Simulation summary

## orthorhombic Co-Fe compound CoFe (No. 65), (010) surface plane, film thickness 10.0 Å
LDA results
density of states within about 0.2 eV of the Fermi level: 1.117 states/eV per atom
spin polarisation near the Fermi level: -60.26 %
largest spin moment on one atom: 2.686 μB

## trigonal Rh-Pd compound RhPd2 (No. 164), (0001) surface plane, film thickness 20.2 Å
PBEsol results
density of states within about 0.2 eV of the Fermi level: 1.932 states/eV per atom